Ca3Ag7Al2 (R-3m)
functional: r²SCAN
N(E_F): 0.40 per eV per atom

Ac3O4I (P4/mmm, No. 123)
functional: r²SCAN
mean Bader effective charge Q_B of Ac: 2.20 e
mean Bader effective charge Q_B of O: -1.45 e
mean Bader effective charge Q_B of I: -0.80 e

SrAg2Ga (Pnma, No. 62)
functional: r²SCAN
nearest-neighbour Ag–Ga distance: 2.68 Å
nearest-neighbour Sr–Ag distance: 3.23 Å

Li2UHf2Se6 (C2/m, No. 12)
functional: r²SCAN
U 6d PDOS per atom integrated over occupied states: 2.3
U 5f PDOS per atom integrated over occupied states: 3.1
barycentre of the filled part of the U 5f band referenced to the Fermi energy: -0.98 eV
Hf 5d PDOS per atom integrated over occupied states: 2.7
Se 4p PDOS per atom integrated over occupied states: 4.6
barycentre of the filled part of the Se 4p band referenced to the Fermi energy: -4.06 eV

Y2Rh3Ir2B4 (Fmmm)
functional: r²SCAN
B 2p PDOS per atom integrated over occupied states: 2.5
barycentre of the filled part of the B 2p band referenced to the Fermi energy: -4.70 eV

C20H13ClS (P-1, No. 2)
functional: HSE06
computed E_gap: 2.34 eV

FrCuS3 (C2/c, No. 15)
functional: r2SCAN + SOC
valence-band spin splitting: 0.00 meV
linear spin-splitting coefficient for holes: 0.00 eV Å
magnitude of the conduction-band spin splitting: 0.00 meV
conduction-band spin-splitting coefficient α: 0.00 eV Å

MgHf2 (I4/mmm, No. 139)
functional: r²SCAN
hafnium 5d density of states at the Fermi energy per eV per hafnium atom: 0.46

Tl3CeCl7 (Cm, No. 8)
functional: r2SCAN+rVV10 shifted to the HSE06 gap
static refractive index n(0): 2.15
optical dielectric constant: 4.60
RI at 589 nm: 2.88
long-wavelength refractive-index anisotropy: 0.084
birefringence at 589 nm: 0.596
photon energy hν at the 1 per micron onset of direct absorption: 1.96 eV

BiCrO3 (R3c)
functional: r2SCAN+U
modulus of rigidity: 76.8 GPa
Young's modulus (Y): 194 GPa
lateral contraction ratio ν: 0.27
density: 8.58 g cm⁻³
K: 133 GPa
elastic anisotropy (universal index): 0.21
experiment: BiCrO3 (perovskite, C2/c): density 8.715 g/cm³ (from unit-cell volume)

C24H26N2O18 (P-1, No. 2)
functional: r2SCAN+rVV10
cell volume per atom: 8.7 Å3/atom

SrCa3S4 (P4/mmm)
functional: r2SCAN shifted to the HSE06 gap
static refractive index n(0): 2.11
optical dielectric constant: 4.46
RI at 589 nm: 2.19
long-wavelength refractive-index anisotropy: 0.002
birefringence at 589 nm: 0.003
reciprocal dispersive power: 19

Y12Ru6In (Im-3, No. 204)
functional: r²SCAN
magnetization: 0.045 T
spin polarization at E_F: -17 %

La2AuAlSe5 (Cmc21, No. 36)
functional: r2SCAN+rVV10
CBM effective mass: 1.00 m_e

LaCu2Sn2 (I4/mmm, No. 139)
functional: r²SCAN
computed band gap with SOC: 0.00 eV

Ti2Rh9Zn (P4/mmm, No. 123)
functional: r²SCAN
ΔE_f: -0.50 eV/atom

C12H12ClFN2O3 (P-1, No. 2)
functional: r2SCAN+rVV10
energy above the convex hull: 325 meV atom⁻¹
cohesive energy per atom: 4.82 eV/atom
density: 1.57 g cm⁻³

LaHCl2 (P63/mmc, No. 194)
functional: r2SCAN+rVV10
computed minimum vertical gap between the valence and conduction bands: 4.83 eV

manganese(II) fluoride (Pa-3, No. 205)
functional: r2SCAN+U shifted to the HSE06 gap
photon energy hν at the 10 per micron onset of direct absorption: 6.72 eV
absorption coefficient at 589 nm from direct transitions: 0.00 per μm
theoretical maximum power conversion efficiency of a 0.5 μm thick solar cell from direct absorption: 0.0 %

Li3Ca2TaO6 (C2/m, No. 12)
functional: r²SCAN
mean atoms-in-molecules (AIM) basin volume for Li: 3.4 Å3
mean atoms-in-molecules (AIM) basin volume for Ca: 11.3 Å3
mean atoms-in-molecules (AIM) basin volume for Ta: 8.9 Å3
mean atoms-in-molecules (AIM) basin volume for O: 15.9 Å3

BaAg4Zn4 (I4/m, No. 87)
functional: r²SCAN
cell volume per atom: 21.2 Å3/atom

Rb4InAsCl12 (P4/mmm, No. 123)
functional: r2SCAN+rVV10 shifted to the HSE06 gap
static refractive index n(0): 1.84
optical dielectric constant: 3.39
RI at 589 nm: 2.13
long-wavelength refractive-index anisotropy: 0.017
birefringence at 589 nm: 0.267
photon energy hν at the 1 per micron onset of direct absorption: 1.96 eV

Mn3ZnGa2 (P4/mmm, No. 123)
functional: r²SCAN
remark: metallic, and in good metals electrons carry most of the heat
Pugh's ductility index (B/G): 1.61
speed of sound (longitudinal): 4.76 km s⁻¹
transverse sound velocity: 2.77 km s⁻¹
average elastic wave velocity v_m: 3.07 km s⁻¹
Debye temperature θ_D: 379 K
theoretical minimum κ_L: 0.98 W m⁻¹ K⁻¹

In2NpBr6 (P21/c)
functional: r2SCAN+rVV10
CBM effective mass: 19.00 m_e